Simulation summary

Cs2CuAuBr6 [I4/mmm], (100) surface, 3.8 Å film; DFT (PBEsol); E_vac − E_VBM 5.19 eV
Cu2HgSiSSe3(010) surface [Cm, #8], 4.0 Å film; DFT (LDA); E_vac − E_VBM 5.55 eV
Ga2SiSe(110) surface [I-42d, #122], 4.0 Å film; optPBE-vdW; E_vac − E_VBM 5.43 eV
alpha-Rb2Te [Pnma], (010) surface, 11.0 Å film; vdW-DF3-opt2; E_vac − E_VBM 3.44 eV; vs expt.: Rb2Te (phase not stated): ionisation energy = 3.7 eV (photoemission threshold)
BaCdBiF(100) surface [P4/nmm, #129], 4.6 Å film; DFT (PBEsol); E_vac − E_VBM 3.34 eV
NaNiO6I [P312], (11-20) surface, 9.9 Å film; HISS; E_vac − E_VBM 9.59 eV
MgHfPt2Sb2(110) surface [I-42d, #122], 4.5 Å film; DFT (r2SCAN); E_vac − E_VBM 4.21 eV
InSn2Te3(11-20) surface [P-3m1, #164], 8.8 Å film; hybrid DFT (HSE06); E_vac − E_VBM 4.63 eV